DFT results

At the r2SCAN level, TiW2Se6 (R-3) shows a density of states within about 0.2 eV of the Fermi level of 0.391 states/eV per atom.
At the r2SCAN+rVV10 level, B2NP (P-3m1) (at 2 GPa) shows a density of states within about 0.2 eV of the Fermi level of 0.089 states/eV per atom.
According to r2SCAN+rVV10, ZrTe2 (P-3m1) has a density of states within about 0.2 eV of the Fermi level of 0.209 states/eV per atom and a mean Fermi velocity of 3.977 10⁵ m/s.
According to revTPSS, β-brass (CuZn) (under biaxial strain of -3.6% in the (110) plane) has a density of states within about 0.2 eV of the Fermi level of 0.238 states/eV per atom and a mean Fermi velocity of 13.21 10⁵ m/s.
At the PBEsol level, GeSb2Te4 (R-3m) (+2% uniaxial strain along [1-100], other dimensions held) (remark: doubtful) shows a density of states within about 0.2 eV of the Fermi level of 0.330 states/eV per atom.
According to PBE, Co2Ir2GeSi3 (Pm) has a density of states within about 0.2 eV of the Fermi level of 0.354 states/eV per atom.
At the PBEsol level, Co2Pd (P-3m1) (uniaxially strained by +0.75% along [0001]) shows a density of states within about 0.2 eV of the Fermi level of 0.886 states/eV per atom, a mean Fermi velocity of 3.654 10⁵ m/s, a spin polarisation near the Fermi level of -61.67 % and a largest spin moment on one atom of 1.790 μB.
At the LDA level, Cr3GaB4 (Pmmm) (+3.6% biaxial strain in the (001) plane, other dimensions held) shows a density of states within about 0.2 eV of the Fermi level of 0.617 states/eV per atom.